orthorhombic AlCuTi in Amm2, point defect Ag_Cu (site 2 of 3), sublattice concentration 1/12 / HSE06 hybrid DFT (remark: doubtful: it includes the strain energy of another functional's geometry) / substitutional energy: 0.7 eV
cubic BaY₂O₄ (barium yttrium oxide) in Fd3̄m, point defect Ca_Ba, sublattice concentration 1/8 / r2SCAN meta-GGA / substitutional energy: -0.5 eV
V2O3 in Ia-3, Mn substituting for V (site 1 of 2), 1 in 16 / r2SCAN+rVV10 (remark: doubtful: it includes the strain energy of another functional's geometry) / substitutional energy: 1.2 eV
Zr5AgIn4 in P4/mmm, Cd substituting for In (site 1 of 2), 1 in 16 / r2SCAN meta-GGA / substitutional energy: 0.5 eV